At the rev-vdW-DF2 level, adsorbed SiHOCH(CH2N(CH3)2)(CH3) on the (111) surface of copper shows a shortest bond from adsorbate Si to surface Cu of 2.31 Å, a C-C bond length within the adsorbate of 1.52 Å, a C-N bond length within the adsorbate of 1.48 Å, a C-O bond length within the adsorbate of 1.42 Å, a O-Si bond length within the adsorbate of 1.68 Å and a Si-H bond length within the adsorbate of 1.50 Å.